Computed values

* one Mo adatom on 0.25 ML Cl/Ru(0001): RPBE (remark: the same calculation in r2SCAN+rVV10 missed its lab check on metal adatoms; the added element's arrangement is assumed) atomic adsorption energy with respect to the isolated atom (negative means binding) -5.372 eV